Calculated properties

HSE06 run on RbErS2 [R-3m, No. 166], free carriers (electrons) finished: Seebeck coefficient at 900 K (doping 1e+18 per cm³) = -670 μV/K, Seebeck coefficient at 900 K (doping 1e+19 per cm³) = -472 μV/K, Seebeck coefficient at 900 K (doping 1e+20 per cm³) = -277 μV/K, Seebeck coefficient at 900 K (doping 1e+21 per cm³) = -111 μV/K
r2SCAN run on double perovskite Ba2YSbO6 [Fm-3m, No. 225] finished: band gap's slope at 300 K = -1.47 meV/K, band gap's zero point shift = -596 meV, band gap's shift at 300 K = -876 meV, band gap's change from 0 to 300 K = -280 meV, mean electronic permittivity = 4.00
r²SCAN + spin-orbit coupling run on AgAuO2 [P2_1/c, No. 14], p-type transport (remark: The undoped crystal's own electrons and holes change the coefficient by 10 μV/K or more up to 10¹⁹ per cm³ at 900 K, and the second set's often at heavier doping and lower temperature too. Those values, of which some even have their sign reversed, hang on the gap, and on giving electrons and holes the same relaxation time. r2SCAN usually makes a gap too narrow. HSE06 gives these bands a gap of 1.85 eV) finished: highest power factor over relaxation time (with a coefficient of at least 100 microvolt per K, 300 K) = 8.9 ×10¹⁰ W/(m K² s)
r²SCAN + spin-orbit coupling run on wurtz-kesterite Ag2CdSnS4 (remark: The undoped crystal's own electrons and holes change the coefficient by 10 μV/K or more up to 10¹⁸ per cm³ at 900 K, and the second set's often at heavier doping and lower temperature too. Those values hang on the gap, and on giving electrons and holes the same relaxation time. r2SCAN usually makes a gap too narrow. HSE06 gives these bands a gap of 1.59 eV) finished: undoped Seebeck coefficient with scattering by density of states (600 K) = -748 μV/K, undoped Seebeck coefficient with scattering by density of states (900 K) = -483 μV/K
r2SCAN run on AgSnO(PO4) [C2/c, No. 15] finished: highest phonon frequency = 1108 cm-1, highest longitudinal phonon frequency at gamma = 1108 cm-1, mean phonon frequency = 422 cm-1, Debye temperature of the mean phonon frequency = 809 K, widest phonon gap = 130 cm-1, zero point energy = 78.5 meV/atom
r2SCAN run on Zr6RuTe2 [P-62m, No. 189] finished: plasma energy (a) = 2.1 eV, plasma energy (c) = 5.3 eV
r²SCAN + spin-orbit coupling run on ordered Sc0.125Ga0.875N [Cm, No. 8], p-type transport finished: Seebeck coefficient at 600 K (doping 1e+18 per cm³) = 760 μV/K, Seebeck coefficient at 600 K (doping 1e+19 per cm³) = 562 μV/K, Seebeck coefficient at 600 K (doping 1e+20 per cm³) = 366 μV/K, Seebeck coefficient at 600 K (doping 1e+21 per cm³) = 182 μV/K
HSE06 + spin-orbit coupling run on BaSrCu2S2F2 [P4mm], electrons finished: Seebeck coefficient at 600 K (doping 1e+18 per cm³) = -575 μV/K, Seebeck coefficient at 600 K (doping 1e+19 per cm³) = -377 μV/K, Seebeck coefficient at 600 K (doping 1e+20 per cm³) = -183 μV/K, Seebeck coefficient at 600 K (doping 1e+21 per cm³) = -42 μV/K